Formula & Space group & System & Method & Integrated spin magnetization in the atom's Voronoi volume [electrons] \\
\hline
Si & - & Al_Si–Al_Si complex, charge -1, spin 1/2, about D3d symmetry, nucleus: Si with 4 Si at 2.35 to 2.36 Å, 5.86 Å from the atom with the most spin, mean of 6 alike & DD-PBE0 on HSE06 geometries & 0.011 \\
4H-SiC & P6_3mc & Zn_Si, 4H polytype, charge -1, spin 1/2, on the hexagonal site of Si, about Cs symmetry, nucleus: C with 3 Si at 1.82 to 1.83 Å and 1 Zn at 2.00 Å, 3.35 Å from the atom with the most spin, mean of 2 alike & r2SCAN on HSE06 geometries & 0.070 \\